BiPbTe₃ (P2₁/m, #11) by SCAN → D(E) averaged from about 0.2 eV below to about 0.2 eV above EF 0.368 states/eV per atom